Ca4TiSiO8 (space group Cmmm, no. 65) was studied in SevenNet-0 (machine-learned potential) (remark: without LO-TO splitting), where its highest zone-center phonon frequency equals 848 cm-1.
Within DFT-PBEsol, TiNbPb2As2 (space group P4mm, no. 99) (remark: without LO-TO splitting) is found to have a highest zone-center phonon frequency of 262 cm-1.
TeAsBr (space group P3m1, no. 156) was studied in PET-OMat-S+D3(BJ) (machine-learned potential) (remark: without LO-TO splitting), where its highest zone-center phonon frequency equals 235 cm-1.
Within EAM (force field), WCu4 (space group R-3m, no. 166) (remark: without LO-TO splitting) is found to have a highest zone-center phonon frequency of 244 cm-1.
Within PET-OMat-S (machine-learned potential), HfCuSi (space group P6_3/mmc, no. 194) (remark: without LO-TO splitting) is found to have a highest zone-center phonon frequency of 397 cm-1.
Zn7CuO8 (space group P4/mmm) was studied in MACE-MPA-0 (machine-learned potential) (remark: without LO-TO splitting), where its highest zone-center phonon frequency equals 445 cm-1.
AsSbSeTe2 (space group C2, no. 5) was studied in SevenNet-l3i5 (machine-learned potential) (remark: doubtful: it relaxed to a cell whose proportions differ from the given one's by over 8%; without LO-TO splitting), where its highest zone-center phonon frequency equals 226 cm-1.
Ti2CrIr2NiAl2 (space group P-4m2) was studied in DFT (LDA) (remark: without LO-TO splitting), where its highest zone-center phonon frequency equals 362 cm-1.